r²SCAN, of the electrons alone, at long wavelengths predicts that HgLi2Cl4 (I-42m) has a Δn of 0.017 and an index of refraction (n) of 1.726.
derived from perturbation theory for the dielectric response (r²SCAN) gives BiSeI (Cmc21) an in-plane birefringence of 0.542.
r2SCAN predicts that MgZnMo3N5 (Pmm2) (no spin) has a theoretical density of 7.58 g cm⁻³, a cohesion energy of 5.07 eV atom⁻¹ and a density of states at the Fermi level of 0.167 per eV per atom.
r²SCAN with independent particles and HSE06's gap, where absorption reaches 1 per μm predicts that Rb4Te2O3 (P3m1) (remark: by direct transitions alone, 0.04 eV above the indirect gap) has an optical absorption edge taken at α = 1 μm⁻¹ of 3.54 eV.
r2SCAN gives NbGaGe (Fdd2) a theoretical density of 8.00 g cm⁻³, an energy relative to competing phases of 26 meV atom⁻¹, a cohesion energy of 4.72 eV atom⁻¹ and a density of states at the Fermi level of 0.30 per eV per atom.
r2SCAN predicts that KSnGeH (P3m1) has a magnetization M of 0.0 μ_B/atom.
anisotropic Eliashberg theory in r²SCAN gives InMg (P4/mmm) a Tc (anisotropic Eliashberg, r2SCAN) of 0.7 K.
r²SCAN+U+rVV10 gives TlMnCrCl6 (F-43m) an electron effective mass m* of 0.65 m₀.
r2SCAN gives PbSrO3 (Pm-3m) a magnetization M of 0.0 μ_B/atom.
r²SCAN+rVV10 gives InNbO3 (R-3) a theoretical density of 5.06 g cm⁻³, an energy relative to competing phases of 82 meV atom⁻¹ and a cohesion energy of 5.90 eV atom⁻¹.
HSE06+D3 predicts that AlNaSe2 (I4/mcm) has a ΔEf of -1.2 eV atom⁻¹.
r²SCAN+rVV10 gives Ga3Y2Ge3 (Amm2) a signed spin polarisation of the current (majority +, minority −) of 0.0 %, a √⟨v_F²⟩ of 7.02 10⁵ m/s, a smallest unscreened plasma frequency for any polarisation direction of 3.19 eV, a ρ0λ of 14.9 10⁻¹⁶ Ω m², a minimum ρλ over the transport axes of 10.5 10⁻¹⁶ Ω m² and a ρ0λ along the worst transport axis of 30.1 10⁻¹⁶ Ω m².
r2SCAN gives CdAu2Y (Fm-3m) a ΔEf of -0.7 eV atom⁻¹.
r2SCAN gives GaPd2Sb (Pmn21) a ΔEf of -0.5 eV atom⁻¹.
HSE06 gives HgCl2 (Pnma) a theoretical minimum direct energy gap of 4.17 eV. Experiment gives HgCl2 (Pnma) a band gap of 4.4 eV.
r²SCAN, averaged at 300 K gives AgLaO2 (R-3m) an average hole effective mass of 3.72 m₀.
r²SCAN+rVV10 gives Be4B (P4/mcc) a ΔEf of 0.2 eV atom⁻¹. As measured, Be4B (P4/nmm) has a formation enthalpy of -18.8 kcal/mol (298 K).
Boltzmann equation in PET-MAD, on a structure that the potential relaxed and DFT didn't predicts that Cu2TaCs5P4 (P21/c) (temperature: 300) has a Tr(κL)/3 at 300 K (BTE, ML interatomic potential) of 0.23 W m-1 K-1, a lattice thermal conductivity (LTC) along the highest-LTC direction, MLFF-based BTE, 300 K of 0.35 W m-1 K-1, a min. principal κL (300 K, BTE, MLIP) of 0.16 W m-1 K-1, a MLIP-based Boltzmann-transport lattice thermal conductivity anisotropy (highest/lowest direction) at 300 K of 2.14, an isotopically pure mean κL at 300 K (MLIP, BTE) of 0.24 W m-1 K-1 and an average phonon linewidth-to-frequency ratio at 300 K from the Boltzmann transport equation with a machine-learned interatomic potential of 5.9 %.
r2SCAN predicts that MgNaBO3 (P213) has a theoretical density of 2.61 g cm⁻³ and a cohesion energy of 5.53 eV atom⁻¹.
r2SCAN gives Nb3RbS6 (P-3m1) (remark: the magnetic order is undecided) a maximum magnetic moment on an individual atom of 0.14 Bohr magnetons, a magnetization of 0.01 T, a magnitude of the spin polarisation P at the Fermi energy of 13 % and a ferromagnetic stabilization energy relative to the lowest competing magnetic order of 3 meV per magnetic atom.
r²SCAN+rVV10 gives Ge2SiH (P-1) an average in-plane electron effective mass of 0.20 m₀.
r2SCAN gives CsKCl2F2 (P4/mmm) a magnetization M of 0.0 μ_B/atom.
r²SCAN+rVV10 predicts that Au3K2RbSb2 (R-3m) has an electron effective mass m* of 0.23 m₀.
r2SCAN predicts that Ti2Ga5CuO12 (Pbam) has a theoretical bandgap energy of 0.9 eV.
HSE06 predicts that Sc2CdS4 thiospinel has a volume per atom of 22 Å^3/atom.
r2SCAN gives LiGaTeS (Pna21) a volume per atom of 25 Å^3/atom.
r2SCAN gives MoNbKO6 (P1) a theoretical density of 3.77 g cm⁻³, an energy relative to competing phases of 20 meV atom⁻¹ and a cohesion energy of 5.81 eV atom⁻¹.
r2SCAN predicts that CaB5As (P4mm) has a theoretical density of 3.04 g cm⁻³, an energy relative to competing phases of 476 meV atom⁻¹, a cohesion energy of 5.15 eV atom⁻¹ and a density of states at the Fermi level of 0.20 per eV per atom.
r²SCAN+rVV10 predicts that K2SiTe4 (P-1) has a ΔEf of -0.7 eV atom⁻¹.
phonons alone in r²SCAN, at 300 K predicts that Ti3GeN2 (R3m) has an electron λ_mfp (300 K, r2SCAN) of 4.0 nm.
r²SCAN+rVV10 predicts that AuRbP (P4/nmm) has a ΔEf of -0.4 eV atom⁻¹.
PBEsol gives ThCr2Si2-type Co2SrSi2 a ρph(300 K) along the most conductive axis of 13.70 uOhm cm, a ratio of the resistivity along the least conductive direction to that along the most conductive of 1.57, a ρph(77 K) from Ziman's resistivity formula of 2.59 uOhm cm, a phonon-limited (1/ρ)(dρ/dT) at T = 300 K of 0.378 % per K, an electron momentum relaxation time at 300 K (Drude model) of 19.7 fs and a DFT-PBEsol intraband plasma frequency of 3.71 eV.